* clinopyroxene cobalt metagermanate(001) surface, top layer O, then O, O and Ge: r2SCAN+U tensile surface stress averaged over directions 2.0 N/m
* 6H-Ba3Cr2MoO9(11-20) surface, top layer 2 O, then O, from the bulk band edges: r2SCAN+U electron affinity 3.65 eV
* CaMg4Sn2(211) surface in P42/mnm, top layer Mg, then MgSn: DFT (r2SCAN) outer atoms move out from slab middle (Mg) 0.06 Å
* diamond-cubic Ge in Fd-3m, Co on Ge's site: r2SCAN with HSE06 band edges (remark: further charges may be stable) emission width at 300 K (electron capture at charge 0) 0.21 eV
* YCuS2 in Pnma, Y on the Cu site: r2SCAN with HSE06 band edges unpaired electrons (charge +2) 0.00, unpaired electrons (charge +1) 1, unpaired electrons (charge 0) 2, unpaired electrons (charge -1) 3
* MgNiO2(210) surface in P4/mmm, top layer MgO, then NiO, from the bulk band edges: r2SCAN+U electron affinity 1.47 eV
* Cr3Si-type Mo3Pt(111) surface, top layer half a layer of Pt, then 3 Mo: DFT (r2SCAN) work function 4.32 eV
* Mg6CrVO8(001) surface in P4/mmm, top layer Mg2O2, then MgVO2: DFT (r2SCAN) work function 1.70 eV
* zinc-blende ZnSe in F-43m, Al-H pair (Al_Zn–H_i): hybrid DFT (HSE06) binding energy (positive if they attract) (Fermi level at the valence band's top) -0.49 eV, binding energy (positive if they attract) (Fermi level at mid-gap) 0.04 eV, binding energy (positive if they attract) (Fermi level at the conduction band's bottom) 1.05 eV, binding energy (positive if they attract) (between neutral defects) 2.27 eV
* Zn2TaN3 in Cmc21, N vacancy, site 8b, x/a = 0.16, y/b = 0.17, z/c = 0.38: hybrid DFT (HSE06) transition level above valence band (+3/+2) 0.05 eV, transition level below conduction band (+3/+2) 3.44 eV, transition level above valence band (+2/+1) 0.68 eV, transition level below conduction band (+2/+1) 2.82 eV, transition level above valence band (+1/0) 2.55 eV, transition level below conduction band (+1/0) 0.95 eV
* dibarium silicide (Ba2Si) in Pnma, Er-on-Ba substitution, Wyck. 4c, x/a = 0.15, y/b = 0.25, z/c = 0.58: r2SCAN with HSE06 band edges (remark: further charges may be stable; 4f levels left out) transition level above valence band (+1/0) 0.30 eV, transition level below conduction band (+1/0) 0.00 eV
* Sr6Zn2N(001) surface in P21/c, top layer half a layer of Sr, then 2 Zn and, on the other side, top layer half a layer of Sr, then 2 Sr: DFT (r2SCAN) mean surface energy 0.57 J/m², mean tensile surface stress averaged over directions 0.3 N/m
* YZn3(001) surface in Pnma, top layer Y, then Zn: DFT (r2SCAN) outer atoms move out from slab middle (Y) -0.06 Å
* potassium dimolybdate (K2Mo2O7) in P-1, (001) face, top layer O, then K, from the bulk band edges: DFT (r2SCAN) electron affinity 2.89 eV
* UAu2In in Fm-3m, (111) surface, ending in half a plane of In over Au: DFT (r2SCAN) surface energy 1.13 J/m²
* CaBi2HfO6 in R3, N-on-O substitution, site 9b, x/a = 0.01, y/b = 0.42, z/c = 0.78: r2SCAN with HSE06 band edges unpaired electrons (charge +3) 2, unpaired electrons (charge +2) 1, unpaired electrons (charge +1) 0.00, unpaired electrons (charge -1) 0.00
* Li3Pd(110) surface in Fm-3m, top layer Li3Pd, then Li3Pd: DFT (r2SCAN) surface energy 0.70 J/m²
* Zr3Al3N in Fd-3m, Al_Zr–Zr_Al double antisite, charge: 0: DFT (r2SCAN) energy to exchange two nearby atoms 3.02 eV
* Ag2HgSiTe2Se2 in C2, (100) surface, ending in Ag over Te: r2SCAN+rVV10 surface energy 0.33 J/m²
* α-quartz SiO2 in P3221, As on Si's site next to C on O's site: hybrid DFT (HSE06) (remark: As_Si–C_O(-3) has rearranged away from the named sites; the host may rearrange around As_Si–C_O(-3); As_Si–C_O(-3) may not be converged; As_Si–C_O can rearrange into a lower defect) binding energy (positive if they attract) (As_Si(-1) + C_O(-2) → As_Si–C_O(-3)) -0.70 eV
* Na2BeSiO4 in P21/c, O vacancy, at (0.06, 0.24, 0.38), Wyckoff 4e, for the growth condition that minimizes the defect's E_f: r2SCAN with HSE06 band edges (remark: further charges may be stable) formation energy with Fermi level in mid gap 1.05 eV
* B-Nb2O5 in C2/c, In on Nb's site: r2SCAN with HSE06 band edges (remark: further charges may be stable) transition level above valence band (-1/-2) 1.12 eV, transition level below conduction band (-1/-2) 2.95 eV
* SrMn(SO4)2(10-14) surface in R-3, top layer O, then O and O, from the bulk band edges: r2SCAN+U ionization potential 6.92 eV
* ZnPt3O6 in Cmmm, Cl on O's site, site 4j at 0 0.15 0.5: DD-RSH-CAM (remark: further charges may be stable) transition level above valence band (+1/-1) 1.05 eV, transition level below conduction band (+1/-1) 0.31 eV